Simulation summary

Formula & Space group & Case & Method & E$_{vac}$ − E$_{CBM}$ [eV] \\
\hline
AgO$_{4}$I & I$\bar{4}$2m & (110) face, 11.1 Å film & PBE & 6.49 \\